{"compound": "ZnCuZr₄", "space_group": "P4/mcc", "method": "DFT (r2SCAN)", "L* (CIELAB colour)": 81, "a* coordinate in CIELAB color space": 0.00, "color parameter b*": 4, "C* value in CIELAB color space": 4}